Calculated properties

When Ca3Bi2O in Cmcm, no. 63 is calculated with r2SCAN, the net spin moment is 0.00 μB per atom.
We ran r2SCAN on the (13-3) surface plane of Cu2SiTe3 in Cc, no. 9 (remark: may be polar) and found that its specific surface energy is 0.36 J m⁻².
We ran HSE06 on La4Se7S in P1, no. 1 and found that its calculated E_gap is 0.57 eV.
We ran r2SCAN on the (310) surface plane of Mg2Al7 in C2/m, no. 12 and found that its work function φ is 3.91 eV.
We ran r2SCAN+rVV10 on Cd8Zn3IrTe12 in P1, no. 1 and found that its largest atomic magnetic moment is 1.29 μB, its spontaneous magnetization is 0.00 T and its lowest energy among non-FM spin configurations, referenced to FM is -40 meV per magnetic atom.
We ran r2SCAN on the (110) surface of CdSnBi2 in I-42d (remark: on (110), next to Bi and Sn) and found that its E_a(H2(g) dissociative adsorption, r2SCAN) is 1.12 eV, its DFT-r2SCAN transition-state energy for bond cleavage in H2 is 1.12 eV and its DFT-r2SCAN energy of side-by-side H2 dissociation products is 0.10 eV.
We ran r2SCAN on the (111) surface plane of Ta4Ni2C in Fd-3m, no. 227 (remark: on the TaNi side of (111), with the saddle 0.77 eV below the gas) and found that its E_a(NH3(g) dissociative adsorption, r2SCAN) is 0.00 eV.
We ran PBEsol on Sm2Ti2O7 in Fd-3m, no. 227 and found that its mean atomic volume is 12.0 Å3/atom.